First-principles data

Within DFT (PBEsol), the band of the O-H stretch of OH bonded to Si (one mode per cell) at the reacting site before the step Zn-O-H* + HfCl4 → Zn-O-HfCl3* + HCl (earlier: ZnMe2 binds at O-H and loses Me as CH4, then H2O replaces the grafted group's Me with OH, releasing CH4) on α-cristobalite SiO2(101) with 4.9 single silanols per nm² (1.6 nm² cell) (remark: such values missed their lab check in r2SCAN+rVV10) is found to have a wave number (harmonic) of 3624 cm-1.